Simulation summary

1. gaseous ZrF4(NHMe2), name: (dimethylamine)tetrafluorozirconium: r2SCAN-D4//ωB97X-D3(BJ) (remark: not checked against measurements; the ion is at best metastable; a dipole-bound anion wouldn't show in this basis) EA (adiabatic) -0.06 eV